Formula, System, Functional, Remark, Result
clean Ge(100)-p(2×2) surface with asymmetric dimers, "N atom (in H3N2; bonded to 2 H and N, and to Ge of the surface) of the adsorbed product of the step N2H4 → NHNH2* + H* (N2H4 dissociates at a bond to H), 0.78 nm⁻² coverage", HSE06 ΔSCF on r2SCAN+rVV10 geometries, the product may have lower forms, "core-level N 1s binding energy (from the vacuum level of the adsorbate-free surface, calibrated to one measured line) 406.06 eV"
clean Cu(111) surface, "N atom (in C6H14N; bonded to 2 C, and to 2 Cu of the surface) of the adsorbed product of the step SiH3(NiPr2) → SiH3* + NiPr2*, 1.14 nm⁻² coverage", r2SCAN ΔSCF on r2SCAN+rVV10 geometries, "its lab check passed, but had no case like this; the product may have lower forms", "core-level N 1s binding energy (from the Fermi level, calibrated to one measured line) 397.28 eV"
AlN(10-10) (clean surface), "surface N atom (bonded to 3 Al, and to Hf of the adsorbate; 0.2 Å above the adsorbate-free surface's top heavy atom) beside reacted Hf(NEtMe)4 (split into C9H24HfN3 (on Al and N) and C3H8N (on Al)), 0.59 nm⁻² coverage", HSE06 ΔSCF on r2SCAN+rVV10 geometries, "its lab check passed, but had no case like this; other products may be lower", "core-level N 1s binding energy (from the vacuum level of the adsorbate-free surface, calibrated to one measured line) 401.24 eV; core-level N 1s binding-energy shift (relative to the substrate's own line) 0.12 eV"
bare GaN(10-10), "surface N atom (bonded to 3 Ga, and to Pt of the adsorbate; 0.1 Å above the adsorbate-free surface's top heavy atom) beside reacted Pt(MeCp)Me3 (split into C8H13Pt (on Ga and N) and CH3 (on Ga)), coverage 1.01 per nm²", PBEsol ΔSCF on r2SCAN+rVV10 geometries, "its lab check passed, but had no case like this; other products may be lower", "core-level N 1s binding energy (from the vacuum level of the adsorbate-free surface, calibrated to one measured line) 401.63 eV; core-level N 1s binding-energy shift (relative to the substrate's own line) -0.45 eV"
"Si0.5Ge0.5(100)-p(2×2) (clean, asymmetric-dimer model)", "N atom (bonded to H and 2 Si, and to Si of the surface) of intact adsorbed SiMe3(NHSiMe3), 0.82 nm⁻² coverage", r2SCAN ΔSCF on r2SCAN+rVV10 geometries, "its lab check passed, but had no case like this; one random arrangement of the alloy", "core-level N 1s binding energy (from the vacuum level of the adsorbate-free surface, calibrated to one measured line) 404.49 eV"
bare β-Si3N4(10-10), "surface N atom (bonded to 3 Si; 2.1 Å below the adsorbate-free surface's top heavy atom) beside reacted AlMe3 (split into CH3Al (on N) and 2 × CH3 (on Si)), coverage 0.76 per nm²", PBEsol ΔSCF on r2SCAN+rVV10 geometries, "its lab check passed, but had no case like this; other products may be lower", "core-level N 1s binding energy (from the vacuum level of the adsorbate-free surface, calibrated to one measured line) 402.91 eV; core-level N 1s binding-energy shift (relative to the substrate's own line) -0.75 eV"
InP(110) (clean surface), "N atom (bonded to 2 C and Hf; one of 2 alike) of intact adsorbed Hf(NMe2)4, 0.68 nm⁻² coverage", r2SCAN ΔSCF on r2SCAN+rVV10 geometries, "its lab check passed, but had no case like this", "core-level N 1s binding energy (from the vacuum level of the adsorbate-free surface, calibrated to one measured line) 402.90 eV"
hydroxyl-covered monoclinic ZrO2(-111) with a bridging OH density of 4.5 × 10¹⁴ cm⁻², "N atom (in C16H41HfN4; bonded to 2 C and Hf; N-C 1.45 to 1.46 Å, N-Hf 2.06 Å; one of 2 alike) of reacted Hf(NEt2)4 (turned into C16H41HfN4 (with H from the slab, on O)), 0.56 nm⁻² coverage", PBEsol ΔSCF on r2SCAN+rVV10 geometries, "its lab check passed, but had no case like this; other products may be lower", "core-level N 1s binding energy (from the vacuum level of the adsorbate-free surface, calibrated to one measured line) 402.07 eV"